Simulation summary

With DFT (r2SCAN), we obtain for an In atom (bonded to 5 O; 3.37 Å from the defect) at interstitial H (charge +1; as a hydroxyl; nearest metals Zn at 2.3 Å, Zn at 2.4 Å, Zn at 2.6 Å, Zn at 2.6 Å and Zn at 2.6 Å) in amorphous indium-zinc oxide (1:2 In:Zn) (remark: such values missed their lab check, which had only other elements; a learned potential made the glass; the sign means little, as η is near 1) a ¹¹⁵In quadrupolar coupling constant C_Q of -287 MHz and a ηQ of 0.91.
Calculations on C on O's site next to Cl on O's site in monoclinic ZrO2 (P21/c) (charge +3, on the O site with 3 Zr at 2.05 to 2.16 Å, atom: C with 2 O at 1.44 to 1.53 Å and 5 Zr at 2.44 to 2.83 Å, part of the defect) with r2SCAN ΔSCF (remark: such values missed their lab check; less sure, as charge may have moved towards the hole) yield a ΔEB(C 1s) relative to C_i (q = +4) of -6.11 eV and a C 1s XPS shift due to final-state effects (referenced to interstitial carbon in the +4 charge state) of -1.39 eV.
Calculations on Au on Si's site near the interface of pseudomorphic Si0.75Ge0.25 on Si(001) (2.1 Å into the Si0.75Ge0.25 from interface 1, site bonded to 4 Si) with HISS (remark: one site in one model) yield a thermodynamic charge transition level ε(+1/0) referenced to the Si0.75Ge0.25 valence band maximum of 0.15 eV, a thermodynamic charge transition level ε(0/-1) referenced to the Si0.75Ge0.25 valence band maximum of 0.49 eV and a thermodynamic charge transition level ε(-1/-2) referenced to the Si0.75Ge0.25 valence band maximum of 1.11 eV.
Calculations on an ordered monolayer of the alkyne C12H5F17 (R-C≡CH → RCC* + ½ H2, R = 1H,1H,2H,2H-perfluorodecyl) on bare Al(111) substrate (molecular coverage 3.63 nm⁻², 1 per periodic cell) with rev-vdW-DF2 (remark: not checked against measurements) yield a work function of the unfunctionalized surface of 4.27 eV.